formula  symmetry  system  functional  remark  result
amorphous phase of In-Ga-Zn-O with 3:1:2 cation stoichiometry  -  Ga atom (bonded to 4 O at 1.80 to 1.88 Å), defect-free, melt-quenched sample 3  HSE06 on r²SCAN geometries  such values missed their lab check; a learned potential made the glass  ⁷¹Ga quadrupole coupling constant (C_Q) 11.0 MHz
one Pd atom on free-standing pristine monolayer 1T-HfS2  -  -  HSE06+rVV10 on r²SCAN+rVV10 geometries  not checked against measurements; may not be converged  energy barrier for passing through the monolayer from the landing site 2.98 eV
gaseous Mo(OH)2F4  -  -  ωB97X-D3(BJ)  -  μ_tot 2.23 D
clean (110) surface of molybdenum  -  MoCl5 adsorbed on a full inhibitor layer of pyrrole (bound by pyrrole → C4H4N* + ½ H2; 4.6 per nm²), 1.54 nm² surface unit cell  r²SCAN+rVV10  the adsorbed precursor is ionized, so this holds only at about one per cell  minimum Cl(molecule)–H(inhibitor) distance 2.58 Å; height of the precursor Mo atom above the topmost heavy atom of the undisturbed layer 1.1 Å; adsorbate net charge from Bader analysis -0.88 e
bare monoclinic-phase HfO2 (-111) substrate  -  Hf atom (in C6H18HfN3; bonded to 3 N, and to 3 O of the surface) of the adsorbed product of the step Hf(NMe2)4 → Hf(NMe2)3* + NMe2*, coverage 0.76 × 10¹⁴ cm⁻²  r²SCAN ΔSCF on r²SCAN+rVV10 geometries  its lab check passed, but had no case like this; its calibration, in a metal, may not carry over; the product may have lower forms; less sure for a transition metal in a compound  Hf 4f7/2 core-level binding energy (CLBE, from the surface's pre-adsorption vacuum level, aligned to one measured peak) 21.14 eV
Si substituting for Ti at the coherent interface of C54 TiSi2(001) with O-terminated α-quartz SiO2(0001)  -  substituting on the most open Ti site, one antisite atom per 0.59 nm², matched at 1:1 surface cells, rotated by 0.1°, SiO2 strained by -2.9% and -3.4%, with a the shortest axis and c the longest  DFT-r2SCAN  not checked against measurements; an idealized interface, with no sites tried inside the SiO2  segregation energy relative to a substitutional site in bulk TiSi2 (negative = favorable segregation) -2.23 eV
the gas-phase dissociation SiH(NsBu2) → SiH + NsBu2  -  -  B2GP-PLYP-D3(BJ)//ωB97X-D3(BJ)  not checked against measurements  energy required to break the bond at T = 0 K 3.99 eV
amorphous In-Ga oxide (In:Ga = 1:2)  -  O atom (bonded to 1 In and 2 Ga; to 2 In and 2 Ga without the defect; 2.54 Å from the defect) at an O vacancy (charge +2; the missing O was bonded to 4 Ga; nearest metals Ga at 2.1 Å, Ga at 2.1 Å, Ga at 2.1 Å, Ga at 2.2 Å and Ga at 3.3 Å)  LAK on r²SCAN geometries  such values missed their lab check; a learned potential made the glass; the sign means little, as η is near 1  ¹⁷O quadrupole coupling constant (C_Q) -3.81 MHz
F2 on an amorphous SiO2 surface with an Si-CH3 density of 4.1 nm⁻²  -  coverage 0.69 per nm², reacted: split into F (on Si) and CH3F (with CH3 from the surface, unbound), 1 F-F bond opened  ωB97M-V//r²SCAN+rVV10  not checked against measurements; one small patch, and a learned potential made the glass; other products may be lower  reactive adsorption energy E_ads vs. gas-phase adsorbate (more negative = stronger binding) -6.50 eV
crystalline InGaZnO4 (R3m) at a substitutional Sc doping level of 3.1×10²¹/cm³ (In-site fraction 25%)  -  layered Ga/Zn ordering, periodically repeated neutral impurities, r2SCAN lattice of the pure host crystal, spin-orbit coupling not included  LAK on r²SCAN geometries  not checked against measurements  calculated host bandgap before doping 1.981 eV; calculated Eg between filled and empty bands (doped supercell, sampled k-points) 2.257 eV
amorphous In-Ga-Zn oxide (In:Ga:Zn = 1:3:2)  -  O atom (bonded to 1 Ga and 2 Zn; 2.71 Å from the defect) at interstitial H (charge +1; as a hydroxyl; nearest metals Zn at 2.2 Å, Zn at 2.4 Å, Ga at 2.4 Å, Zn at 2.5 Å and Zn at 2.5 Å)  DFT-r2SCAN  such values missed their lab check; a learned potential made the glass  ¹⁷O quadrupole coupling constant (C_Q) 4.21 MHz; asymmetry parameter of the nuclear quadrupole interaction 0.56
gaseous ReO⁺  -  quintet, cation of: rhenium monoxide  r²SCAN-D4//ωB97X-D3(BJ)  a ground state's spin is unsure  electronic energy of the triplet state with respect to the quintet state 0.25 eV
solid Ta(NMe2)4Cl  -  crystalline molecular solid, P21/c symmetry, primitive-cell Z = 4  rev-vdW-DF2  this method missed its lab check on differences between like compounds; this functional's sublimation energies depend on the pseudopotentials  ΔE_sub (static, no vibrations) 103.7 kJ/mol; estimated sublimation enthalpy ΔH_sub at 298 K (static ΔE_sub − 2RT) 98.8 kJ/mol; energy required to separate the crystal into isolated molecules frozen at their crystal geometry 107.1 kJ/mol; energy change on relaxing an isolated molecule from its crystal geometry -3.4 kJ/mol
H interstitial in low-density amorphous InGaZnO4 (5.53 g/cm³)  -  site-averaged  DD-PBE0 + transition-state theory with r²SCAN prefactors  a learned potential made the glass; not checked against measurements; in r2SCAN it would probably ionise first at some sites  log₁₀ Γ (Γ in s⁻¹), minimum-barrier H hop between metal sites, charge -1, T = 100 °C 0.6; log₁₀ Γ (Γ in s⁻¹), minimum-barrier H hop between metal sites, charge -1, T = 250 °C 4.2; log₁₀ Γ (Γ in s⁻¹), minimum-barrier H hop between metal sites, charge -1, T = 400 °C 6.1
thermal ALD of NiSi on Ni/Si-terminated NiSi(111) from Ni(dmap)2, then SiCl4, then H2  -  doses: 10 Pa for 2 s then 100 Pa for 10 s then 100 Pa for 10 s, with 5 s purges, dmap: 1-dimethylamino-2-propoxide  a mean-field microkinetic model on RPBE//rev-vdW-DF2 (worse than guessing on published processes)  this model missed its lab check; the precursor already loosens a ligand as it lands; the model has no sink for the precursor's carbon, so any that stays limits growth; saturation is unsure, as dense layers rebuild the surface; no growth of NiSi, with solid SiO2 favoured; that may be false, as this functional puts deposition too far uphill  net Ni atom uptake per ALD cycle at 100 °C 0.00 atoms/nm²; net Si atom uptake per ALD cycle at 100 °C 0.00 atoms/nm²; net Ni atom uptake per ALD cycle at 200 °C 0.00 atoms/nm²; net Si atom uptake per ALD cycle at 200 °C 0.00 atoms/nm²
tetragonal GeSi3  P-4m2  substitutional Cu impurity at the Ge site, ordered alloy  r²SCAN with HSE06 band edges  a charge may not be stable; this method missed its lab check  lowest stable charge state q -2 e
aqueous reaction between the NH2O⁻ anion and Si(SiH3)3-H (a cluster analogue of silicon) that breaks the Si–H bond  -  3 extra explicit H2O, [etchant] = 1 M, associative pathway  DLPNO-CCSD(T)/CBS//B3LYP-D4 plus ωB97M-V/SMD solvation  this method missed its lab check; the change with temperature is unreliable  decadic logarithm of the Eyring–Polanyi rate per bond in s⁻¹ at 80 °C with etchant at 1 mol dm⁻³ -1.9
calcium-doped ZrO2, antipolar orthorhombic phase (Pbca), 3.12% of cation sites doped, 1.56% of oxygen sites vacant as compensation  -  in-plane lattice fixed to the polar phase's (111) plane at -1% biaxial strain, most stable orientation of this phase, one Zr31CaO63 special quasirandom structure  HSE06 on r²SCAN+rVV10 geometries  not checked against measurements  calculated energy gap (counting any defect levels) 5.22 eV
amorphous Al2O3 surface bearing 7.2 OH groups per nm²  -  CF3C2H4SH adsorbed, 1.11 nm² surface unit cell  HSE06-D3(BJ)//r²SCAN+rVV10  not checked against measurements; one patch of a glass that a learned potential made; the slab has a lower form  E_ads of the molecule (negative = bound) -0.98 eV
SiF* → F* + Si* on W(110)  -  -  harmonic transition-state theory on RPBE//rev-vdW-DF2  -  log10 k_fwd (s⁻¹) at 200 °C 0.7; log10 k_fwd (s⁻¹) at 300 °C 2.8; log10 k_fwd (s⁻¹) at 400 °C 4.3; log₁₀(k_−1/s⁻¹), reverse step, per site with θ = 1 for each reacting adsorbate, T = 300 °C 7.3
Ge(001)-(2×1):H  -  reaction Sn (second layer) + Ge (top layer) → Sn (top layer) + Ge (second layer) (direct exchange between the top two layers; the two bonded atoms swap places directly, with no adatom or vacancy to help), surface cell area 2.56 nm²  rev-vdW-DF2//r²SCAN+rVV10  not checked against measurements  energy change of the reaction 0.00 eV
free-standing β-Ga2O3 (100) slab (C2/m phase) with 6 cation layers  -  Miller indices referred to a 12.2 × 3.0 × 5.8 Å cell, 2×1 surface cell, 4 H2O adsorbed per 35 Å² cell on each surface  r²SCAN+rVV10  not checked against measurements; some molecules are loosely bound and turn easily; sensitive to the arrangement of H  absolute difference in E_vac between the top and bottom surfaces 0.01 eV; ΔIP vs. bare film (bulk VBM reference, mean of both surfaces) -0.61 eV
the aqueous cleavage of the Si-O bond of SiH(SiH3)2-OH (a cluster model of silicon) by HF  -  3 further explicit waters, etchant at 1 mol/L, associative path  B3LYP-D4/C-PCM  this method missed its lab check  free-energy increase ΔG at 25 °C between the two states identified by ωB97M-V as setting the barrier 66.3 kJ/mol
Pt(111)/amorphous HfO2/Pt(111) stack  -  Pt atom (bonded to 1 O at 2.10 Å and 8 Pt at 2.70 to 2.98 Å; in the electrode's outer plane) in a stack  DFT-r2SCAN  one small model of the interface; the stack has a lower, rebuilt form  net atomic charge of Pt from Bader analysis of the ground state 0.20 e
SiO2 film on the Si(111) substrate  -  Si atom (bonded to 1 H at 1.52 Å, 1 O at 1.69 Å and 3 Si at 2.36 to 2.49 Å; bonded to the added H; 0.4 Å into the Si from the interface) at interstitial H (charge -1; 0.6 Å into the amorphous SiO2 from the interface) in a stack  HSE06 ΔSCF  atoms' shifts narrowly missed their lab check; one small model of the interface; a lower structure may be missing; the frozen core made Si's shifts 12% too large in test molecules  Si 2p binding energy shift with respect to the same atom without the defect -0.88 eV
O-covered TiN(111) (1 ML O in the sites the next N layer would occupy), 1/3 of the O carrying H  -  reaction O-[C5H13O2Si]* + Ru(EtCp)2 → O-Ru(EtCp)* + [C5H13O2Si]EtCp (Ru(EtCp)2 = bis(ethylcyclopentadienyl)ruthenium) at a full inhibitor layer of trimethoxy(propyl)silane (bound by Si(nPr)(OMe)3 + H* → SiC5H13O2* + CH4O; 1.8 per nm²), 1.62 nm² surface unit cell  r²SCAN+rVV10  not checked against measurements; a surface atom is drawn up, over an unknown barrier; from a constrained structure, not a true saddle; other bonds change too  TS energy relative to separated reactants 5.37 eV; energy barrier with respect to the adsorbed state 6.21 eV
Si(100)-(2×1):H with one H bonded to each Si of every dimer  -  band of the wag of CH2 bonded to two C (one mode per cell) at the reacting site after the step Si-H* + Si(nPr)Cl3 → Si-Si(nPr)Cl2* + HCl, 1.2 nm² supercell  DFT-PBEsol  not checked against measurements; the product may have lower forms  out-of-plane IR intensity per cell 0.3 km/mol
(10-15) twin boundary in WC-type TaN  -  -  DFT-r2SCAN  not checked against measurements  W_sep (to plain, relaxed crystal faces) 5.19 J/m²; perfect-crystal cleavage energy for the planes of the boundary 7.74 J/m²
(3-aminopropyl)triethoxysilane adsorbed on bare Ru(0001)  -  coverage 0.63 × 10¹⁴ cm⁻², molecular state  rev-vdW-DF2  -  length of the shortest adsorbate-to-surface N-Ru bond 2.25 Å
baddeleyite (ZrO2)  -  O interstitial complexed with a substitutional Cl impurity at the O site, charge +1, on the O site with 3 Zr at 2.05 to 2.16 Å, atom: Cl with 4 Zr at 2.45 to 2.93 Å and 10 O at 2.59 to 3.10 Å, part of the defect  HSE06 ΔSCF on r²SCAN geometries  such values missed their lab check, which had only other elements  Cl 2p binding energy minus that of chlorine substituting for oxygen in charge state +1 -0.11 eV
(31-42) twin boundary in hexagonal close-packed titanium  -  -  LDA + Landauer transport  the same calculation in r2SCAN missed its lab check; may depend on the cell's size; its magnetic state is unsure  areal resistance 2.52 fΩ m²; mean electron reflectance 61.7 %; Landauer G/A 0.2448 ×10¹⁵ S/m²
cleavage of chlorine from surface-bound SiCl3I, with SiCl2I and Cl both staying adsorbed, on NbSi2(10-12) terminated by silicon  -  -  rev-vdW-DF2  not checked against measurements  ΔE_rxn (species adsorbed separately) -1.40 eV